Calculated properties

| Formula | Symmetry | System | Method | Remark | Seebeck coefficient α for a doping density of 1e+18/cm³ at 300 K [μV K⁻¹] | Seebeck coefficient α for a doping density of 1e+19/cm³ at 300 K [μV K⁻¹] | Seebeck coefficient α for a doping density of 1e+20/cm³ at 300 K [μV K⁻¹] | Seebeck coefficient α for a doping density of 1e+21/cm³ at 300 K [μV K⁻¹] |
|---|---|---|---|---|---|---|---|---|
| Na2UW2O10 | P-1 | free holes | HSE06 with spin–orbit coupling | The holes are so heavy that they may hop rather than move in bands, which the calculation assumes | 676 | 478 | 281 | 93 |
| CaAg2O4 | I41/a | conduction electrons | r2SCAN with spin–orbit coupling | The undoped crystal's own electrons and holes change the coefficient by 10 μV/K or more up to 10¹⁸ per cm³ at 900 K, and the second set's often at heavier doping and lower temperature too. Those values hang on the gap, and on giving electrons and holes the same relaxation time. r2SCAN usually makes a gap too narrow. HSE06 gives these bands a gap of 2.48 eV | -590 | -393 | -201 | -59 |
| CuPt-ordered GaAlAs2 | R3m | free holes | r2SCAN with spin–orbit coupling | - | 462 | 271 | 117 | 45 |
| La2MoO6 | I41/acd | electrons | HSE06 with spin–orbit coupling | - | -658 | -460 | -263 | -75 |